Calculated properties

[DFT-PBEsol] scandium gallium aluminum nitride (Sc2GaAl2N5) in No. 166: volume per atom = 9.7 Å^3/atom
[EV93] sodium silver niobium oxide (NaAgNb6O16) in No. 5: electron effective mass = 1.63 m0